First-principles data

Compound & Symmetry & Case & Functional & Remark & Result \\
\hline
La4Zn3Ga & R-3m & (11-20) surface, 13.1 Å film & HSE06 hybrid DFT & - & density of states within about 0.2 eV of the Fermi energy 0.701 states/eV per atom \\
Hf4Cu4Ge2Si2BiSb3 & Fmm2 & - & HSE06 hybrid DFT & doubtful: it includes the strain energy of another functional's geometry & ΔE_f -0.35 eV/atom \\
tetragonal Y8InSe4 & I4/m & (1 0 1) surface plane, film 11.3 angstroms in thickness & r2SCAN meta-GGA & - & surface energy 1.06 J m-2 \\
monoclinic Sn5Ge7 & P2 & substitutional Si impurity at the Ge site (site 4 of 4), site fraction 1/14 & r2SCAN meta-GGA & - & density of states within about 0.4 eV of the Fermi energy 0.056 states/eV per atom \\